DFT results

According to SG4, a Si dopant on a C site (SiC) in Ti3CN2 in No. 11 (1 in 4) (remark: doubtful: it includes the strain energy of another functional's geometry) has a substitution energy of 4.14 eV. At the LDA level, a neutral vanadium-on-P antisite in VP2O7 in No. 1 (40-atom cell, from the pure elements) (remark: doubtful: it includes the strain energy of another functional's geometry) shows a defect formation energy of -0.62 eV. According to r²SCAN+rVV10, ordered In0.25Al0.75P0.5As0.5 in No. 115 has a computed widest gap near the Fermi level of 1.613 eV and a computed gap between filled and empty levels of 1.613 eV. According to rev-vdW-DF2, TaPt2SeS4Te in No. 8 has an energy of formation of -0.54 eV/atom. At the r²SCAN level, the (11-20) surface plane of RaO in No. 194 (7.8 Å film) shows an ionization energy of 2.02 eV. According to HSE, a neutral N-on-P antisite in V4CP2N in P-3m1 (32-atom cell) has a density of states within about 0.4 eV of the Fermi level of 0.416 states/eV per atom. According to TM, a neutral vacant In site (VIn) (next to 4 P) in In4NP3 in No. 38 (32-atom cell, from the pure elements) (remark: doubtful: it includes the strain energy of another functional's geometry) has a defect formation energy of 1.64 eV. At the r²SCAN+D3(BJ)-ATM+SOC level, the (110) surface of MnP-type ZrTe in Pnma (10.0 Å film) shows a computed band gap of 0.00 eV. At the optPBE-vdW level, RbKZnGe in No. 38 shows a computed widest gap near the Fermi level of 0.338 eV and a computed gap between filled and empty levels of 0.338 eV. At the r²SCAN level, a N dopant on an O site (NO) in YbBi2O4I in No. 123 (1 in 16) shows a lattice constant a of 3.895 Å, a lattice constant c of 9.699 Å, a mean distance from the doped site to its 4 nearest neighbours of 2.292 Å and a change in volume per atom of 0.058 %. At the GGA-PBEsol level, FeCoSi in No. 62 shows a density of states within about 0.4 eV of the Fermi level of 1.122 states/eV per atom, a spin polarisation near the Fermi level of -29.28 % and a largest spin moment on one atom of 1.512 μB. According to mBEEF, a neutral Ge-on-Ga antisite (GeGa) (4-fold site) in Sr2Zn4Ga3Ge in No. 21 (30-atom cell, from the pure elements) (remark: doubtful: it includes the strain energy of another functional's geometry) has a defect formation energy of 0.11 eV. According to SevenNet-l3i5 (machine-learned potential), Eu2Cu3AuGe4 in No. 21 has a volume of 18.9 Å³/atom. According to LDA, MgZrNi in No. 189 (remark: doubtful: it includes the strain energy of another functional's geometry) has an energy of formation of -0.20 eV/atom. At the optB88-vdW level, a Ni dopant on a Ga site (NiGa) in AgCd2GaS4 in No. 31 (1 in 4) (remark: doubtful: it includes the strain energy of another functional's geometry) shows a substitution energy of 2.20 eV. According to HSE, Pb2Si in Fm-3m has a computed band gap of 0.00 eV.